DFT results

Compound & System & Functional & Remark & E$_{em}$^vert (e⁻ capture, initial q = +1) [eV] \\
\hline
m-HfO$_2$ & Fe replacing Hf, N↑ − N↓ equivalent to 5 μB at q = +1 and 4 μB at q = 0 & HISS & the spin is unsure; a lower electronic state was found; such values missed their lab check & 3.92 \\